DFT results

pair of neutral Te and Xe atoms in vacuum, lowest state found, head-on (180° c.m. scattering), c.m. energies; scalar-relativistic CCSD(T) (remark: not checked against measurements); distance of closest approach (at 1 eV): 2.694 Å; distance of closest approach (at 3 eV): 2.283 Å; distance of closest approach (at 10 eV): 1.962 Å; distance of closest approach (at 30 eV): 1.663 Å; distance of closest approach (at 100 eV): 1.320 Å; distance of closest approach (at 300 eV): 1.028 Å
OsF₂ + F⁺ + 2e⁻ channel in the electron ionization of gas-phase OsF₃; B2GP-PLYP-D3(BJ)//ωB97X-D3(BJ) (remark: not checked against measurements); thermochemical threshold energy at 0 K: 21.10 eV
outward hopping of N atoms at the stepped (321) facet of Mo, from the preferred subsurface site in the top 2.15 Å to the preferred adsorption site, at 1.8 N atoms per nm²; rev-vdW-DF2; overall barrier (without zero-point energy): 0.85 eV; zero-point correction to the barrier: -0.02 eV; rate prefactor (300 °C): 6.9e+12 s⁻¹
aluminum nitride, V_N–C_N center, charge +1, spin 1/2, about Cs symmetry, nucleus: Al with 3 N at 1.83 to 1.85 Å, with the most spin, mean of 2 alike; r²SCAN on HSE06 geometries (remark: the isotropic part lacks core polarization); isotropic ²⁷Al hyperfine coupling a: 65.8 MHz; axial ²⁷Al hyperfine coupling b (A∥ = a + 2b): 12.3 MHz
single Cd atom on freestanding 1H-TaS₂ monolayer with one S vacancy in the top S layer, adsorbed state for incidence from below; rev-vdW-DF2 (remark: the same calculation in r2SCAN+rVV10 missed its lab check); height above the sheet's mid-plane: -2.21 Å
gaseous MoFCl4, name: tetrachlorofluoromolybdenum; PBE0-D3(BJ)//ωB97X-D3(BJ) (remark: not checked against measurements); vertical ionization energy: 9.51 eV; adiabatic ionization energy: 9.30 eV; vertical electron affinity: 3.61 eV; adiabatic electron affinity: 3.95 eV; anion vertical detachment energy: 4.19 eV
cubic indium oxide, Hᵢ–N_O center, charge +1, spin 1/2, about C1 symmetry, nucleus: In with 4 O at 2.07 to 2.23 Å and 1 N at 2.15 Å, 2.15 Å from the atom with the most spin; DD-PBE0 on HSE06 geometries (remark: this charge is never the stable one); quadrupole coupling eQVzz/h of ¹¹⁵In: 156 MHz; net spin on the atom (in its Voronoi cell): -0.007 electrons
reaction CH3CH2CHC* → CH3CHCHC* + H* on Si-terminated ZrSi2(021) (axes c < a < b); harmonic transition-state theory on r²SCAN+rVV10//rev-vdW-DF2 (remark: the same calculation in rev-vdW-DF2 missed its lab check on barriers); log10 of the forward rate constant in s⁻¹ (200 °C): 3.8; log10 of the forward rate constant in s⁻¹ (300 °C): 5.3; log10 of the forward rate constant in s⁻¹ (400 °C): 6.4; log10 of the backward rate constant in s⁻¹ (300 °C, per site at unit coverages): 0.8
WOCl₂ + Cl⁺ + 2e⁻ channel in the electron ionization of gas-phase WOCl₃; r²SCAN-D4//ωB97X-D3(BJ) (remark: not checked against measurements; a ground state's spin is unsure); thermochemical threshold energy at 0 K: 16.95 eV
a free-standing (100) film of 6 cation layers cut from θ (C2/m) Al2O3, indexed on a 11.8 × 2.9 × 5.6 Å cell, 2×1 cell, with 2 H2O taken up on each face per 33 Å² cell; LDA on r²SCAN+rVV10 geometries (remark: the same calculation in r2SCAN+rVV10 missed its lab check); surface energy (mean of both faces, relative to the crystal and free H2O at 0 K): -0.2 J/m2; energy change from the bare film (per H2O taken up, negative if favorable): -1.119 eV
clean (110) surface of rutile-phase TiO₂ following HCl adsorption to a coverage of 1.7 molecules/nm², reaction HCl(g) → HCl(surface, split or whole), 1.15 nm² supercell; rev-vdW-DF2//r²SCAN+rVV10 (remark: not checked against measurements; sensitive to the slab's thickness); mean reaction energy (from zero up to this coverage): -1.28 eV; mean reaction energy (from 0.9 per nm² up to this coverage): -1.24 eV
hafnium carbide in Fm3̄m, diffusion of interstitial copper; PBEsol on r²SCAN geometries (remark: not checked against measurements); migration barrier (in all three dimensions): 1.51 eV; solution energy at the highest saddle (against bulk Cu): 7.05 eV
gas-phase reaction e + Sc(OH)₃ → OH⁺ + Sc(OH)₂ + 2e; ωB97M-V//ωB97X-D3(BJ) (remark: not checked against measurements); thermochemical threshold energy at 0 K: 18.40 eV
zinc blende AlN with Mg on 8.33% of the cation sites and Si on 8.33% of the cation sites, stress-free, one quasi-random Al40Mg4Si4N48 cell; DFT-PBEsol (remark: not checked against measurements); lattice constant a: 4.383 Å
Al7BN8 in Cm, Zr on Al's site, an ordered alloy, on the 4b site with 4 N neighbours at a mean 1.90 Å, in the growth that favours it most, with chemical potentials relative to the elements of -1.84 eV for Zr and -1.19 eV for Al; r²SCAN with HSE06 band edges (remark: the host itself is unstable; the chemical potentials are unsure; an unsure finite-size correction; not checked against measurements); formation energy with Fermi level at valence band top (charge -4): 22.91 eV
underdense amorphous InGaZnO₄ of density 5.24 g/cm³, O atom (neighbours Ga at 1.84 Å (which has 4 O), In at 2.11 Å (5 O), In at 2.12 Å (4 O); 2.98 Å from the defect) at an O vacancy (charge +2; the missing O was bonded to 2 In and 2 Zn; nearest metals Zn at 2.3 Å, In at 2.5 Å, Zn at 3.1 Å, Ga at 3.3 Å and In at 3.3 Å), spectral broadening 1 eV, measured ZnO peak used as the energy calibration standard; r²SCAN with a full core hole (remark: such values missed their lab check; a learned potential made the glass); onset of the O K-edge absorption (where the cross-section reaches 0.25 Mb): 531.81 eV; centroid of the O K-edge absorption (over 528 to 548 eV): 538.12 eV; peak energy of the O K-edge absorption (1st of 2 peaks): 533.1 eV; peak energy of the O K-edge absorption (2nd of 2 peaks): 535.6 eV
unrelaxed (coherent) Si₀.₇₅Ge₀.₂₅(001)-(2×1) layer with the in-plane lattice of Si, −1.0% strain, H-terminated surface, reaction H* + H* → H2(g) (recombinative desorption) at neighbouring atoms of two dimers in one row (Si-H and Ge-H), 2.36 nm² supercell; transition-state theory on r²SCAN+rVV10 (remark: this method missed its lab check on barriers; one random arrangement of the alloy); log10 of the rate constant of crossing the barrier in s⁻¹ (400 °C): -0.7; log10 of the rate constant of crossing the barrier in s⁻¹ (600 °C): 2.8; log10 of the rate constant of crossing the barrier in s⁻¹ (800 °C): 5.0; log10 of the rate constant of crossing the barrier in s⁻¹ (1000 °C): 6.5
polar Pca2₁ phase of Hf₀.₅Zr₀.₅O₂ with 3.12 cat.% Mg and compensating vacancies on 1.56% of O sites, (111) film, -1% biaxial strain, Zr₁₆Hf₁₅MgO₆₃ SQS cell, homogeneous polarization switching with polar and spacer layers interchanged; r²SCAN+rVV10; mean travel of the anions relative to the cations: 0.560 Å; effective charge of an anion over its travel: -1.96 e
Ti-substituted Pca2₁ ZrO₂, 6.25% of cation sites, (111)-oriented film at 0% biaxial strain, single Zr₃₀Ti₂O₆₄ special quasirandom structure; HSE06 on r²SCAN+rVV10 geometries (remark: not checked against measurements); theoretical band gap (counting any defect levels): 4.7 eV
NiAl in Pm-3m, free-standing 0.79 nm diameter [100] nanowire, 12 atoms per repeat, as Al6Ni6, 300 K, current along the wire; DFT-r2SCAN (remark: not checked against measurements; magnetic here, unlike the bulk, perhaps spuriously; functionals differ widely on its moments; its moments gain little, and may vanish with more k-points); ballistic conductance: 6.45 G₀; ballistic conductance per cross-sectional area: 1.02 ×10¹⁵ S/m²; ratio to the bulk's ballistic conductance per area: 1.03; ratio to the bulk's conductivity (at the same constant relaxation time): 0.666; share of the ballistic conductance in the majority spin channel: 62 %
baddeleyite-type hafnium oxide, Ir_Hf, spin magnetic moments of 0 and 1 μB in charge states -1 and -2, respectively; DD-r²SCAN (remark: a lower electronic state was found; one charge is never the lowest (negative U); one vibration describes it poorly; the host also self-traps holes; such values missed their lab check); emission width at 0 K (hole capture at charge -2): 0.41 eV
wurtzite GaN with Mg on 8.33% of the cation sites and Hf on 8.33% of the cation sites, stress-free, one quasi-random Ga40Mg4Hf4N48 cell, single domain; DFT (LDA) (remark: not checked against measurements); elastic constant C11: 324 GPa; elastic constant C12: 138 GPa; elastic constant C13: 110 GPa; elastic constant C33: 325 GPa; elastic constant C44: 85 GPa
α-quartz silica, Hᵢ–N_O center, charge 0, atom: O with 2 Si at 1.62 Å, 2.3 Å from the defect; HSE06 ΔSCF on r²SCAN geometries (remark: such values missed their lab check); core-level O 1s binding-energy shift (relative to the perfect crystal): 0.15 eV
clean Si(001)-(2×1) surface with Ge as the topmost atomic layer, reaction P (adatom) + Ge (top layer) → P (top layer) + Ge (adatom) (incorporation of an adatom), 2.36 nm² supercell; RPBE//r²SCAN+rVV10 (remark: not checked against measurements); incorporation energy (negative if favourable): -0.56 eV